Calculated properties

Formula & Symmetry & Functional & Remark & Harmonic mean of the directional hole effective masses [m_e] \\
\hline
ScIn2GaO6 & R3 & r²SCAN & - & 2.071 \\
Mg4HfSiO8 & F-43m & r²SCAN & doubtful & 2.747 \\